compound	space group	case	experiment	theory	result
tetragonal NaK<sub>2</sub>OCl	P4/mbm	-	-	DSH	computed E<sub>g</sub> 4.94 eV
Ga2AlAs3	P3m1	at 2 GPa	-	r²SCAN	lowest zone-centre optic mode frequency (negative when imaginary) 58.51 cm^-1; orientation-averaged phonon thermal conductivity at room temperature 41.56 W m-1 K-1; κ<sub>ph</sub>(300 K) perpendicular to the c axis 45.09 W m-1 K-1; isotopically pure lattice thermal conductivity κ<sub>pure</sub> at room temperature, averaged over x, y and z 42.25 W m-1 K-1
monoclinic HfPtSn<sub>2</sub>S<sub>8</sub>	C2/m	-	-	r²SCAN	harmonic mean of the directional hole effective masses 0.968 m₀
trigonal InGaAlN<sub>3</sub>	P3m1	(11-20)-plane biaxial strain: -3%, cell clamped out of plane	-	GGA-PBEsol	E(ε) − E(0) 31.21 meV per atom; avg. in-plane stress (+ = tension) -14.04 GPa
tetragonal GaAlP<sub>2</sub>	P-4m2	ε<sub>biax</sub> = -1.6% in the (110) plane	-	GGA-PBEsol	lowest zone-centre optic mode frequency (negative when imaginary) 89.35 cm^-1; orientation-averaged phonon thermal conductivity at room temperature 39.71 W m-1 K-1; κ<sub>ph</sub>(300 K) perpendicular to the c axis 44.73 W m-1 K-1; lattice thermal conductivity in the c direction at room temperature 29.69 W m-1 K-1; isotopically pure lattice thermal conductivity κ<sub>pure</sub> at room temperature, averaged over x, y and z 40.77 W m-1 K-1
rhombohedral PdAl	R-3m	-	-	HSE06	computed E<sub>g</sub> 0.00 eV
trigonal SiGe	P-3m1	ε<sub>biax</sub> = +0.75% in the (0001) plane	Si0.5Ge0.5 (alloy, amorphous): optical gap = 1.43 eV (film, hydrogenated a-Si,Ge:H, about 50 at.% Ge, magnetron sputtered, Tauc plot)	WC	computed E<sub>g</sub> 0.00 eV
trigonal K<sub>3</sub>H<sub>2</sub>Br	P-3m1	-	-	GGA-PBEsol	C<sub>33</sub> 24.41 GPa; C<sub>44</sub> 11.32 GPa; polycrystalline Poisson's ratio ν (Hill average) 0.234; longitudinal sound velocity v<sub>l</sub> (polycrystalline) 3.538 km/s; S-wave velocity of the polycrystalline material 2.084 km/s; θ<sub>D</sub> from the mean sound velocity 230.4 K